Calculated properties

[DFT (r2SCAN)] hexagonal Ta2GeC [P6_3/mmc]: formation energy = -0.5 eV per atom
[hybrid DFT (HSE06)] monoclinic InBaRbAs2 [C2/m]: volume = 34 Å³ per atom
[DFT (r2SCAN)] cubic Hf3S4 [Pm-3m]: calculated band gap = 0.0 eV
[r2SCAN, averaged at 300 K] Rb2Al2Sb2O7 [P-3m1]: mean hole mass = 5.06 mₑ
[r2SCAN+U+rVV10] BaNiO2 [Cmcm]: density = 6.13 g/cm³, energy above competing phases = 32 meV/atom
[PBEsol, Reuss's bound at 300 K] cubic Hg4RhLi3 [Im-3m]: Reuss bulk modulus at 300 K by PBEsol = 68.5 GPa
[r2SCAN+rVV10] InPb2Sn2 [I4/mmm]: magnetic moment = 0.0 μB per atom
[r2SCAN+rVV10] hexagonal ZrK2F6 [P-62m]: formation energy = -3.7 eV per atom
[DFT-PBEsol] PbCO3 [R3m]: density = 6.80 g/cm³; vs measured: PbCO3 (cerussite, Pnma): density = 6.55 g/cm³
[hybrid DFT (HSE06)] monoclinic Ga2Ra3Se6 [C2/c]: calculated band gap = 2.8 eV
[DFT (r2SCAN)] hexagonal Zn3Ni2Ca [P6/mmm]: calculated band gap = 0.0 eV
[DFT (r2SCAN)] NaLaMgWO6 [P21]: magnetic moment = 0.0 μB per atom
[r2SCAN+U] Li2TiVO4 [P2/m]: density = 4.04 g/cm³, energy above competing phases = 11 meV/atom
[phonons alone in PBEsol, at 300 K] rhombohedral Pd3Ca2Li [R-3m]: mean free path of electrons at 300 K = 17.7 nm
[DFT (r2SCAN)] Hf4Nb3H [I-4m2]: density = 11.26 g/cm³, cohesive energy = 5.91 eV/atom, states at Fermi level = 1.258 per eV per atom
[DFT (r2SCAN)] Ni4Be3Zn [P4/mmm]: formation energy = -0.4 eV per atom
[r2SCAN+rVV10] monoclinic TaSbO4 [Cc]: density = 7.53 g/cm³, energy above competing phases = 7 meV/atom, cohesive energy = 6.22 eV/atom; vs measured: TaSbO4 (stibiotantalite, Pna21): density = 7.53 g/cm³
[PET-OMAD, anharmonic (SCPH), static frequency at 300 K, on a structure that the potential relaxed and DFT didn't] orthorhombic ScCdRbTe3 [Cmcm], temperature: 300: static frequency of the lowest optical mode at Γ at 300 K by SCPH in a learned potential = 34 cm⁻¹
[DFT (r2SCAN)] tetragonal PdV2 [P4/nmm]: magnetic moment = 0.0 μB per atom
[r2SCAN+rVV10] orthorhombic Tl5Hg2Rh2Pr [Amm2]: density = 12.90 g/cm³, states at Fermi level = 0.589 per eV per atom
[DFT (r2SCAN)] Cd2Nb2O7 [Fd-3m]: magnetic moment = 0.0 μB per atom
[Boltzmann equation in r2SCAN+rVV10] trigonal Zr2MgI4Cl2 [P-3m1], temperature: 300: mean lattice thermal conductivity at 300 K by the Boltzmann equation in r2SCAN = 7.14 W/(m K)
[DFT (r2SCAN)] SrRhPb3 [I4mm]: density = 9.47 g/cm³, energy above competing phases = 30 meV/atom, cohesive energy = 3.54 eV/atom, states at Fermi level = 0.38 per eV per atom
[DFT (r2SCAN)] monoclinic Cs2SbO6As [P2_1/m], temperature: 300: lattice thermal conductivity in its best direction at 300 K by the Boltzmann equation in r2SCAN = 2.55 W/(m K), lattice thermal conductivity in its worst direction at 300 K by the Boltzmann equation in r2SCAN = 0.50 W/(m K), ratio of the best direction's lattice thermal conductivity to the worst's at 300 K by the Boltzmann equation in r2SCAN = 5.11, mean lattice thermal conductivity with one isotope of each element at 300 K by the Boltzmann equation in r2SCAN = 1.29 W/(m K), mean width of the phonons, as a share of their frequency, at 300 K by the Boltzmann equation in r2SCAN = 4.9 %, share of the lattice thermal conductivity that is tunnelling between modes at 300 K by the Boltzmann equation in r2SCAN = 17 %